Computed values

Compound, Space group, Theory, Result
trigonal HfMn8Al3, P3m1, DFT (r2SCAN), Vzz at the Hf nucleus -11.2 ×10²¹ V/m²; η of the EFG at Hf 0.26; size of the Hf NMR quadrupolar coupling CQ 917 MHz; highest Hf NQR frequency 195 MHz
monoclinic Li3Mg(CO3)(PO4), P21, DFT (r2SCAN), Vzz at the Mg nucleus -1.41 ×10²¹ V/m²; η of the EFG at Mg 0.75; size of the Mg NMR quadrupolar coupling CQ 6.80 MHz; highest Mg NQR frequency 1.87 MHz; Vzz at the C nucleus 2.97 ×10²¹ V/m²; η of the EFG at C 0.09
hexagonal K3ScSi2O7, P63/mmc, DFT (r2SCAN), Vzz at the Sc nucleus -0.23 ×10²¹ V/m²; η of the EFG at Sc 0.00; size of the Sc NMR quadrupolar coupling CQ 1.20 MHz; highest Sc NQR frequency 0.258 MHz; Vzz at the Si nucleus 2.61 ×10²¹ V/m²; η of the EFG at Si 0.00
tetragonal MnFeAl, I4mm, DFT (r2SCAN), Vzz at the Mn nucleus -0.73 ×10²¹ V/m²; η of the EFG at Mn 0.00; size of the Mn NMR quadrupolar coupling CQ 5.84 MHz; highest Mn NQR frequency 1.75 MHz; Vzz at the Fe nucleus 2.18 ×10²¹ V/m²; η of the EFG at Fe 0.00
InSn2Bi, Pmmn, r2SCAN+rVV10, Vzz at the In nucleus -4.04 ×10²¹ V/m²; η of the EFG at In 0.22; size of the In NMR quadrupolar coupling CQ 75.5 MHz; highest In NQR frequency 12.5 MHz; Vzz at the Bi nucleus -36.3 ×10²¹ V/m²; η of the EFG at Bi 0.47
tetragonal CuC8H16S4I, I4, r2SCAN+rVV10, Vzz at the Cu nucleus 1.35 ×10²¹ V/m²; η of the EFG at Cu 0.00; size of the Cu NMR quadrupolar coupling CQ 7.16 MHz; highest Cu NQR frequency 3.58 MHz; Vzz at the S nucleus -22.3 ×10²¹ V/m²; η of the EFG at S 0.69
Zr2Ag2Al, Cmmm, DFT (r2SCAN), Vzz at the Zr nucleus 0.94 ×10²¹ V/m²; η of the EFG at Zr 0.91; size of the Zr NMR quadrupolar coupling CQ 3.99 MHz; highest Zr NQR frequency 1.07 MHz; Vzz at the Ag nucleus 1.43 ×10²¹ V/m²; η of the EFG at Ag 0.78
SnV(PO4)2, P21/m, r2SCAN+U, Vzz at the Sn nucleus -7.20 ×10²¹ V/m²; η of the EFG at Sn 0.93; Vzz at the V nucleus -4.73 ×10²¹ V/m²; η of the EFG at V 0.12; size of the V NMR quadrupolar coupling CQ 5.95 MHz; highest V NQR frequency 1.27 MHz
Ba15SrCa4, P4/mmm, DFT (r2SCAN), Vzz at the Sr nucleus 1.66 ×10²¹ V/m²; η of the EFG at Sr 0.00; size of the Sr NMR quadrupolar coupling CQ 12.3 MHz; highest Sr NQR frequency 2.05 MHz
Rh3InGa2, P4/mmm, DFT (r2SCAN), Vzz at the In nucleus -5.29 ×10²¹ V/m²; η of the EFG at In 0.00; size of the In NMR quadrupolar coupling CQ 98.8 MHz; highest In NQR frequency 16.5 MHz; Vzz at the Ga nucleus -0.77 ×10²¹ V/m²; η of the EFG at Ga 0.00
CsPaTeO6, Imma, DFT (r2SCAN), Vzz at the Te nucleus 12.0 ×10²¹ V/m²; η of the EFG at Te 0.13
tetragonal NpCoBeP2, I-4m2, DFT (r2SCAN), Vzz at the Co nucleus 1.99 ×10²¹ V/m²; η of the EFG at Co 0.26; size of the Co NMR quadrupolar coupling CQ 20.3 MHz; highest Co NQR frequency 4.31 MHz; Vzz at the Be nucleus 0.11 ×10²¹ V/m²; η of the EFG at Be 0.34
orthorhombic La2Ni9Sb, Cmmm, DFT (r2SCAN), Vzz at the La nucleus 8.08 ×10²¹ V/m²; η of the EFG at La 0.11; size of the La NMR quadrupolar coupling CQ 40.2 MHz; highest La NQR frequency 8.61 MHz; Vzz at the Sb nucleus -5.18 ×10²¹ V/m²; η of the EFG at Sb 0.88
monoclinic Sr2InSbP, P21/m, r2SCAN+rVV10, Vzz at the In nucleus -11.7 ×10²¹ V/m²; η of the EFG at In 0.47; size of the In NMR quadrupolar coupling CQ 218 MHz; highest In NQR frequency 35.6 MHz; Vzz at the Sb nucleus -17.6 ×10²¹ V/m²; η of the EFG at Sb 0.06
Cu2Se, P4212, DFT (r2SCAN), Vzz at the Cu nucleus -4.66 ×10²¹ V/m²; η of the EFG at Cu 0.65; size of the Cu NMR quadrupolar coupling CQ 24.8 MHz; highest Cu NQR frequency 13.2 MHz; Vzz at the Se nucleus 2.45 ×10²¹ V/m²; η of the EFG at Se 0.00
monoclinic (H3O)UO2(HSeO3)(SeO4), P21/c, r2SCAN+rVV10, Vzz at the U nucleus 99.1 ×10²¹ V/m²; η of the EFG at U 0.24
orthorhombic TaW, Cmme, DFT (r2SCAN), Vzz at the Ta nucleus 4.82 ×10²¹ V/m²; η of the EFG at Ta 0.07; size of the Ta NMR quadrupolar coupling CQ 370 MHz; highest Ta NQR frequency 79.2 MHz; Vzz at the W nucleus 2.38 ×10²¹ V/m²; η of the EFG at W 0.72
trigonal NaAgGeF6, P-31c, DFT (r2SCAN), Vzz at the Na nucleus 0.79 ×10²¹ V/m²; η of the EFG at Na 0.00; size of the Na NMR quadrupolar coupling CQ 1.99 MHz; highest Na NQR frequency 0.996 MHz; Vzz at the Ag nucleus 1.62 ×10²¹ V/m²; η of the EFG at Ag 0.00
rhombohedral CaY2Au4Zn, R-3m, DFT (r2SCAN), Vzz at the Zn nucleus -0.70 ×10²¹ V/m²; η of the EFG at Zn 0.00; size of the Zn NMR quadrupolar coupling CQ 2.06 MHz; highest Zn NQR frequency 0.617 MHz
rhombohedral PdCr3S6, R-3, DFT (r2SCAN), Vzz at the S nucleus 7.89 ×10²¹ V/m²; η of the EFG at S 0.20; size of the S NMR quadrupolar coupling CQ 13.2 MHz; highest S NQR frequency 6.66 MHz
trigonal ZnMnAsO6, P-31c, r2SCAN+U, Vzz at the O nucleus -7.10 ×10²¹ V/m²; η of the EFG at O 0.72; size of the O NMR quadrupolar coupling CQ 4.40 MHz; highest O NQR frequency 1.22 MHz
Cs4Sn2Te7, C2/c, r2SCAN+rVV10, Vzz at the Sn nucleus -10.3 ×10²¹ V/m²; η of the EFG at Sn 0.92
triclinic C18H36N8O8S2, P-1, r2SCAN+rVV10, Vzz at the S nucleus 21.3 ×10²¹ V/m²; η of the EFG at S 0.58; size of the S NMR quadrupolar coupling CQ 35.8 MHz; highest S NQR frequency 18.9 MHz
monoclinic Cu3O2(SO4), P21, r2SCAN+U, Vzz at the S nucleus 1.88 ×10²¹ V/m²; η of the EFG at S 0.29; size of the S NMR quadrupolar coupling CQ 3.16 MHz; highest S NQR frequency 1.60 MHz
orthorhombic CsSm2Ag3Te5, Cmcm, r2SCAN+rVV10, Vzz at the Cs nucleus 3.84 ×10²¹ V/m²; η of the EFG at Cs 0.59; size of the Cs NMR quadrupolar coupling CQ 0.318 MHz; highest Cs NQR frequency 0.066 MHz
cubic Ba4MnPa3O12, Im-3m, DFT (r2SCAN), Vzz at the Ba nucleus -4.91 ×10²¹ V/m²; η of the EFG at Ba 0.00; size of the Ba NMR quadrupolar coupling CQ 28.0 MHz; highest Ba NQR frequency 14.0 MHz; Vzz at the Mn nucleus 0.00 ×10²¹ V/m²
orthorhombic NbPd2Ge3, Pmc21, DFT (r2SCAN), Vzz at the Nb nucleus 1.81 ×10²¹ V/m²; η of the EFG at Nb 0.73; size of the Nb NMR quadrupolar coupling CQ 14.0 MHz; highest Nb NQR frequency 2.22 MHz
rhombohedral Mg2Sc3CrS8, R-3m, DFT (r2SCAN), Vzz at the Mg nucleus 0.115 ×10²¹ V/m²; η of the EFG at Mg 0.00; size of the Mg NMR quadrupolar coupling CQ 0.551 MHz; highest Mg NQR frequency 0.165 MHz; Vzz at the Sc nucleus 0.86 ×10²¹ V/m²; η of the EFG at Sc 0.38
orthorhombic Na5TiCl8, Cmmm, r2SCAN+U+rVV10, Vzz at the Ti nucleus 8.35 ×10²¹ V/m²; η of the EFG at Ti 0.33; size of the Ti NMR quadrupolar coupling CQ 49.8 MHz; highest Ti NQR frequency 10.6 MHz
rhombohedral Cs3Ce3PaSe8, R-3m, r2SCAN+rVV10, Vzz at the Cs nucleus -11.2 ×10²¹ V/m²; η of the EFG at Cs 0.40; size of the Cs NMR quadrupolar coupling CQ 0.931 MHz; highest Cs NQR frequency 0.196 MHz
orthorhombic Li4Ba2GeSi, Pmm2, DFT (r2SCAN), Vzz at the Ge nucleus 4.61 ×10²¹ V/m²; η of the EFG at Ge 0.05; size of the Ge NMR quadrupolar coupling CQ 21.8 MHz; highest Ge NQR frequency 3.64 MHz; Vzz at the Si nucleus 1.71 ×10²¹ V/m²; η of the EFG at Si 0.02
triclinic C3H5N3O4S, P-1, r2SCAN+rVV10, Vzz at the S nucleus 7.88 ×10²¹ V/m²; η of the EFG at S 0.36; size of the S NMR quadrupolar coupling CQ 13.2 MHz; highest S NQR frequency 6.75 MHz